Simulation summary

## tetragonal ZrH$_2$(101)/fcc Ag(100) stack
r2SCAN+rVV10 results
work of separation W$_{sep}$: 1.96 J/m^2
shortest nearest-neighbor distance across the interface: 2.12 angstrom
ΔΦ (ZrH$_2$ relative to Ag): -0.56 eV